Task: estimate the DFT-r2SCAN result for Ga4GeSb2Te in Cm.
Answer: volume 27.9 Å³/atom

Q: What does rMS-RPBEl give for intermetallic Zr2IrRu3 in R-3m (+1.5% (0001) biaxial strain)?
A: The energy relative to the unstrained cell is 8.651 meV/atom and the mean in-plane stress, positive in tension is 5.620 GPa.